{"formula": "interstitial H near the interface of Al2O3 on As-terminated In0.5Ga0.5As(001)", "case": "In0.5Ga0.5As side, 1.6 Å from interface 2, where Al2O3 meets the lower As-terminated (001) surface of In0.5Ga0.5As, binds to 1 As in charge state +1 and to 1 As in charge state -1", "xc": "HSE", "remark": "one site in one model; one charge is only metastable; not converged with the cell's size; this method missed its lab check", "transition level above valence band of In0.5Ga0.5As (+1/-1) [eV]": 0.58, "transition level below conduction band of In0.5Ga0.5As (+1/-1) [eV]": -0.06, "transition level above valence band of amorphous Al2O3 (+1/-1) [eV]": 4.16, "transition level below conduction band of amorphous Al2O3 (+1/-1) [eV]": 1.28}